Compound  Symmetry  System  Functional  Result  measured
carobbiite (potassium fluoride)  -  (001) surface, slab thickness = 13.6 Å  HSE06@PBE  ionization potential (IP) 7.79 eV  KF (Fm-3m): ionisation energy = 10.44 eV (photoelectric threshold)
Si4GeC3  P-43m  boron at the germanium position (B(Ge)), 1 out of 4  PET-OMat-S (machine-learned potential)  ΔE_sub -2.13 eV  -